Simulation summary

GaAl2As3 (100) surface (Pmn2_1, orthorhombic), d_slab = 8.0 Å by r2SCAN+SOC → calculated band gap 1.42 eV
YHOSe (010) surface (P2_1/m, monoclinic), d_slab = 13.8 Å by HISS → calculated band gap 3.78 eV
La5SnTe4 (100) surface (I4/m, tetragonal), d_slab = 10.2 Å by HSE03 → calculated band gap 0.00 eV
Sr2OTe (Cmcm, orthorhombic) by hybrid DFT (HSE06) → calculated band gap 2.29 eV
In3GaTe4 (11-20) surface (R-3m, rhombohedral), d_slab = 6.4 Å by HISS → calculated band gap 0.00 eV
TaFe4Al3 (110) surface (P4/mmm, tetragonal), d_slab = 8.3 Å by hybrid DFT (HSE06) → calculated band gap 0.00 eV
GaAl4P4As (010) surface (Cm, monoclinic), d_slab = 7.8 Å by hybrid DFT (HSE06) → calculated band gap 2.02 eV
AuGaS2 (11-20) surface (R-3m, rhombohedral), d_slab = 3.6 Å by DFT (PBEsol) → calculated band gap 2.28 eV
Hf2ZrIn3, (010) film, thickness ≈ 13 Å, indexed as {110} in the underlying tetragonal cell, Ga substituted for the outermost In by hybrid DFT (HSE06) → calculated band gap 0.00 eV
SrScIn (100) surface (P4/nmm, tetragonal), d_slab = 12.3 Å by hybrid DFT (HSE06) → calculated band gap 0.31 eV
Sr2TiSnO6 (Fm-3m, cubic) by DD-r2SCANH → calculated band gap 5.53 eV
Ba6AlIn3O12 (Amm2) by hybrid DFT (HSE06) → calculated band gap 2.13 eV
Mn3SiC (I4/mcm, tetragonal) by hybrid DFT (HSE06) → calculated band gap 0.00 eV
Mn2RuSn (110) surface (F-43m, cubic), d_slab = 6.4 Å by DFT (PBEsol) → calculated band gap 0.00 eV
Sr6PtBi2 (P-62m, hexagonal) by DFT (r2SCAN) → calculated band gap 0.00 eV
V8Cr (101) surface (I4/mmm, tetragonal), d_slab = 8.4 Å by HISS → calculated band gap 0.00 eV